DFT results

Formula  Symmetry  Case  Functional  Remark  Result
the gas-phase ion-pair formation e⁻ + Hdmae → NMe2⁺ (rearranged) + CH2CH2OH⁻ + e⁻  -  parent molecule: 2-dimethylaminoethanol  ωB97M-V//ωB97X-D3(BJ)  not checked against measurements  minimum energy thermochemically required for the reaction at 0 K 8.51 eV
amorphous oxide of Ga and Zn in the atomic ratio 5:1  -  O atom (bonded to 2 Ga and 1 Zn; 3.34 Å from the defect) at interstitial H (charge -1; as a hydroxyl; nearest metals Ga at 2.3 Å, Ga at 2.4 Å, Ga at 2.6 Å, Zn at 2.7 Å and Ga at 3.1 Å)  r2SCAN  such values missed their lab check; a learned potential made the glass; metals trap two of the electrons  ¹⁷O NMR quadrupolar coupling parameter C_Q 5.98 MHz; EFG asymmetry parameter η 0.42
2H-AlN  -  interstitial As, charge 0, 1 unpaired e⁻, defect conc. 1E20/cm³  PBEsol (partly with r2SCAN force constants) + T-matrix and Boltzmann transport  the same calculation in r2SCAN missed its lab check; leaves out scattering by the defect's spin or reorientation  mode-averaged phonon-defect scattering rate at 2 THz with only the interatomic force constants (IFCs) perturbed 1.5 ns⁻¹; mode-averaged phonon-defect scattering rate at 3 THz with only the interatomic force constants (IFCs) perturbed 11 ns⁻¹; mode-averaged phonon-defect scattering rate at 4 THz with only the interatomic force constants (IFCs) perturbed 88 ns⁻¹; mode-averaged phonon-defect scattering rate at 6 THz with only the interatomic force constants (IFCs) perturbed 210 ns⁻¹; mode-averaged phonon-defect scattering rate at 8 THz with only the interatomic force constants (IFCs) perturbed 180 ns⁻¹; mode-averaged phonon-defect scattering rate at 12 THz with only the interatomic force constants (IFCs) perturbed 180 ns⁻¹
beta-Ga2O3  C2/m  Sr on the Ga site, charge 0, spin 1/2, on the Ga site with 6 O at a mean 2.00 Å, about C1 symmetry, nucleus: Ga with 4 O at 1.82 to 1.86 Å, 2.92 Å from the atom with the most spin  PBEsol on HSE06 geometries  a lower, rearranged state exists  ⁶⁹Ga nuclear quadrupole coupling eQV_zz/h 12.8 MHz; spin density integrated over the atom's Voronoi cell -0.003 electrons